Computed values

atomic H adsorbed on Ru(0001) precovered with 1.3 cymene per nm², 1.59 nm² cell, cymene: p-cymene by rev-vdW-DF2 -> shortest bond from adsorbate H to surface Ru 1.89 Å